Within GGA-PBEsol, RbAlSbH (P3m1) (remark: without LO-TO splitting) is found to have a highest optical phonon frequency at Γ of 1579 cm^-1. Within GGA-PBEsol, CdFe9Zn2 (No. 65) (remark: doubtful) is found to have an atomic volume of 11.5 Å3/atom. Within r²SCAN+D3(BJ)-ATM, Fr2I6InY (No. 225) is found to have a formation energy of -1.68 eV per atom. ClCsHORb (No. 1) ((001)-plane biaxial strain: -0.75%) was studied in HSE, where its atomic volume equals 28.4 Å3/atom. chalcopyrite BeN2Si ((110)-plane biaxial strain: -1%) was studied in PET-MAD-S 1.6 (machine-learned potential), where its energy relative to the unstrained structure equals 2.844 meV atom⁻¹ and its mean in-plane stress σ_∥ (positive = tensile) equals -5.779 GPa. Within PET-OMat-S (machine-learned potential), Au2CaPd3 (No. 191) (remark: without LO-TO splitting) is found to have a highest optical phonon frequency at Γ of 238 cm^-1. Within HSE, Au2LaO6Sc (No. 10) is found to have a calculated bandgap of 1.05 eV. TiVI6 (P-31m) (on the lattice of ZrVI6) was studied in HSE06+D3(BJ), where its largest single-site spin moment (m_max) equals 2.545 μ_B. Hg5Se4Te (No. 160) was studied in vdW-DF, where its calculated bandgap equals 0.00 eV. Sr2ScAg3 (P4/mmm) was studied in mBEEF, where its atomic volume equals 26.3 Å3/atom. AsCl2IZn3 (No. 6) was studied in GLLB-SC, where its calculated bandgap equals 2.28 eV. alpha-GeTe (R3m) (+0.75% shear strain between [0001] and [1-100]) was studied in HSE, where its calculated E_g^dir equals 1.029 eV, its energy relative to the unstrained structure equals 0.165 meV atom⁻¹ and its σ_shear equals 0.201 GPa. Al2La2Se (No. 12) was studied in HISS, where its atomic volume equals 26.7 Å3/atom. AsIn4N3 (No. 6) (fixed In4N3P cell) was studied in r²SCAN (remark: without LO-TO splitting), where its highest optical phonon frequency at Γ equals 557 cm^-1. Within r²SCAN, Mo5Pt2W (No. 115) is found to have a formation energy of -0.08 eV per atom. Within sX-LDA, AsB2Sb (No. 160) ((0001)-plane biaxial strain: +1.6%) is found to have a calculated bandgap of 1.03 eV.